Calculations on MgAuSb (space group F4̄3m) with GGA-PBEsol yield a ρ(300 K) of 19.5 μΩ·cm.
With GGA-PBEsol, we obtain for RuRh (space group P6̄m2) a ρ(300 K) of 9.3 μΩ·cm.